Calculated properties

When La3 Ni1 O1 in Pm-3m is calculated with DFT-r2SCAN, the average volume per atom is 24 Å³ per atom.
We ran HSEsol on Al1 In1 Ir2 Mg2 Ti2 in P-4m2 (ε_biax = +1% in the (001) plane) and found that its photon energy at which the absorption coefficient reaches 10 μm⁻¹ is 1.878 eV, its reflectance at 589 nm is 53.91 %, its RI at 589 nm is 6.179, its Im(ñ) at 589 nm is 1.446, its RI at 193 nm is 1.561 and its Im(ñ) at 193 nm is 2.626.
When Ag1 Cu5 Ni2 in Pmm2 (uniaxial strain ε = -1% along [100]) is calculated with DFT-r2SCAN, the average volume per atom is 12 Å³ per atom.
When In4GaSb5 in I-4 is calculated with SevenNet-l3i5+D3(BJ) (machine-learned potential), the wavenumber of the lowest-lying optical phonon at the Brillouin zone centre (negative if imaginary) is 37.88 cm^-1.
When 1T-vanadium ditelluride in P-3m1 (uniaxial strain ε = +0.5% along [0001]) is calculated with DFT (LDA), the density of states N(E) averaged over approximately EF ± 0.2 eV is 0.840 states/eV per atom, the Fermi velocity averaged over the Fermi surface is 2.836 10⁵ m/s, the spin polarization near the Fermi level is -1.65 %, the largest local magnetic moment (spin contribution) is 0.463 Bohr magnetons and the orbital moment m_orb of the most strongly magnetic element is 0.000 Bohr magnetons.
When MoSe3 in P6322 is calculated with DFT-r2SCAN (remark: doubtful: the cell's symmetry or starting geometry may have kept it from a lower structure), the calculated VBM–CBM gap is 0.0 eV.
We ran DFT-HSE06 on ordered Mg0.375Hg0.625S in R3m and found that its calculated VBM–CBM gap is 1.3 eV.
When Ag1 Au3 Mg2 Sr2 Zn2 in C2 is calculated with DFT-PBEsol, the ΔEf is -0.4 eV atom⁻¹.
When Ga2 Ge1 O6 Si1 in P31m (at p = 6 GPa) is calculated with DFT-r2SCAN, the CBM effective mass is 0.36 m_0.
When Au1 Ca1 Mg1 Si2 in I-4m2 is calculated with r2SCAN+rVV10, the ΔEf is -0.5 eV atom⁻¹.
We ran PBE0 on Ag2PbSiO4 in I-4 (at 16 GPa) and found that its calculated VBM–CBM gap is 3.1 eV.
When Hf1 Mo2 Se8 in P-3m1 is calculated with HSE06+D3(BJ), the CBM effective mass is 0.66 m_0.
When Ba3 O6 Sn2 Sr1 in P-3m1 is calculated with SevenNet-0 (machine-learned potential), the average volume per atom is 21 Å³ per atom.
When Hf5ZrS3 in R3 is calculated with rVV10, the ΔEf is -1.0 eV atom⁻¹.
When Bi2 Cl1 In1 S4 in C2/m is calculated with DFT-r2SCAN, the ΔEf is -0.7 eV atom⁻¹.
We ran SevenNet-l3i5 (machine-learned potential) on Br2 Cu1 H4 O4 Pb2 in P4mm and found that its G_VRH is 10.95 GPa, its E_Hill is 28.98 GPa, its elastic modulus C11 is 59.06 GPa, its elastic modulus C12 is 21.12 GPa, its elastic modulus C13 is 14.42 GPa and its elastic modulus C33 is 36.51 GPa.